DFT results

| Crystal | Space group | System | Theory | Remark | IP [eV] |
|---|---|---|---|---|---|
| RbIF | - | (101) film, about 8 Å thick (on the ordered crystal's own axes), with Cs for the outermost Rb | HSE06 | - | 4.8 |
| trigonal Cd2ZnSe3 | P3m1, trigonal | (11-20) facet, 4.2 Å thick film | HISS | - | 6.7 |
| trigonal TlMnAsI6 | P312, trigonal | (11-20) facet, 3.7 Å thick film | r2SCAN | - | 6.1 |
| orthorhombic BeHgS2 | Pna2_1, orthorhombic | (100) facet, 9.6 Å thick film | PBEsol | - | 6.1 |
| rhombohedral K4ZnSb2 | R-3m, rhombohedral | (11-20) facet, 5.9 Å thick film | HSE12 | - | 2.8 |
| monoclinic Li3OsO4 | C2/m, monoclinic | (010) facet, 5.8 Å thick film | r2SCAN+D3(BJ) | not the ground state | 4.9 |
| fergusonite yttrium tantalate | C2/c, monoclinic | (110) facet, 4.7 Å thick film | LDA | - | 6.7 |
| monoclinic Rb2SnZn2Te4 | C2/m, monoclinic | (010) facet, 8.9 Å thick film | HSE06 | - | 4.4 |
| Pb2CdS2Se | P1 | (010) surface, 8.4 Å film | r2SCAN | - | 5.1 |
| SrRhF6 | R-3m | (11-20) surface, 7.2 Å film | r2SCAN | - | 7.8 |
| triclinic KCl3 (potassium trichloride) | P-1, triclinic | (001) facet, 22.8 Å thick film | r2SCAN | - | 7.3 |
| tetragonal Hf2TiO6 | P4_2/mnm, tetragonal | (001) facet, 18.7 Å thick film | HSE06 | - | 5.6 |
| tetragonal Hg5SeTe4 | I-4, tetragonal | (100) facet, 10.2 Å thick film | PBEsol | - | 5.2 |
| tetragonal Mg2CuInS4 | I-42m, tetragonal | (100) facet, 11.2 Å thick film | HSEsol | - | 5.8 |
| Ag2InGaSe2Te2 | C2 | (100) surface, 12.5 Å film | PBEsol | - | 5.4 |
| HfZrS4 | - | neutral V_Zr in a sheet, 24-atom host supercell | PBEsol | - | 6.3 |